Simulation summary

IrRh2In4, (10-11) film, ≈8-Å-thick layer with the outermost In substituted by Ga, indices in the ordered crystal's lattice basis; PBEsol; work function: 4.35 eV
ordered Hf0.8Zr0.2C(110) surface (I4/mmm), 4.6 Å thick layer; HSE06; work function: 3.04 eV
IrGaGe2 (Cmcm), (110) surface, 10.7 Å film; WC; work function: 4.47 eV
Ni2InSn2, (100) film, ~9 Å thick ({100} of the parent tetragonal lattice); HSE06; work function: 4.43 eV
Ru2PtNiAl4(110) surface (P4/mmm), 10.6 Å thick layer; HSE12; work function: 4.94 eV
MoMn2Ga(110) surface (Fm-3m), 4.1 Å thick layer; r²SCAN (remark: doubtful); work function: 4.32 eV
Nb2Se, sheet; vdW-DF2; work function: 4.39 eV
ScGeTe3 (P21/m), sheet, 1 layer; r²SCAN; work function: 5.43 eV
Ba3Sr (Cmcm), (001) surface, 13.7 Å film; vdW-DF-cx; work function: 0.65 eV
GaAl2Sb3(010) surface (Cc), 6.5 Å thick layer; PBEsol (remark: doubtful); work function: 4.87 eV
HfZrS2Te2, neutral missing tellurium atom (VTe) (next to 2 Hf and 1 Zr) in a sheet, calculated in a cell of 36 atoms; HSE06; work function: 4.71 eV
TiMoAlC(11-20) surface (P63mc), 6.0 Å thick layer; PBEsol; work function: 3.73 eV
cubic magnesium silicide(311) surface, 5.7 Å thick layer; rSCAN; work function: 4.44 eV
NpPd2Ge2 (I4/mmm), (100) surface, 4.1 Å film; LDA; work function: 4.52 eV
Ca2Al3(100) surface (Fdd2), 10.1 Å thick layer; LDA; work function: 3.29 eV
MgZr2Sn (I4/mmm), (100) surface, 6.5 Å film; HSE06; work function: 3.75 eV
MnFe3Ni (I4mm), (110) surface, 7.9 Å film; WC; work function: 4.66 eV
Zr2Ru3PdSi3(010) surface (Amm2), 16.3 Å thick layer; r²SCAN; work function: 3.73 eV
CaAs2 (P21/m), (010) surface, 9.4 Å film; SCAN; work function: 4.15 eV
Li2ZnSi (P63/mmc), (0001) surface, 12.2 Å film; r²SCAN+D3(BJ) (remark: doubtful); work function: 2.25 eV
La2Fe2O3S2(100) surface (I4/mmm), 5.9 Å thick layer; r²SCAN; work function: 3.18 eV
Nb2Sn(001) surface (I4/mmm), 18.1 Å thick layer; LDA; work function: 4.01 eV
CoPt3(110) surface (P4/mmm), 5.8 Å thick layer; LDA; work function: 5.67 eV
Mg2Y3Sc(101) surface (P4/mmm), 7.0 Å thick layer; LDA (remark: doubtful: the cells may differ in a second way, such as a distortion that only some of them made, so their differences needn't come from the stated change); work function: 3.38 eV
HfZr2Rh3, (001) film, approximately 15 Å thick, indexed in the unit cell of the ordered structure; OFR2; work function: 3.88 eV
Sc2Pd2Ge(100) surface (C2/c), 8.5 Å thick layer; AM05; work function: 2.70 eV
Ba7Sr4Ca, (10-10) film, ≈12-Å-thick layer with the outermost Ba substituted by Rb, indices in the ordered crystal's lattice basis; HSEsol; work function: 2.23 eV
Ti2VSi3(010) surface (Amm2), 7.5 Å thick layer; PBEsol; work function: 4.48 eV
Mg2InN(11-20) surface (R-3m), 4.8 Å thick layer; optB88-vdW; work function: 3.85 eV
Ti2NbZn(100) surface (I4/mmm), 3.9 Å thick layer; HSE06; work function: 3.75 eV
InGaAsSb (P4mm), (110) surface, 13.4 Å film; r²SCAN+SOC; work function: 4.35 eV
Sr2Pd2Ag (P4/mbm), (100) surface, 7.4 Å film; HSE06; work function: 2.46 eV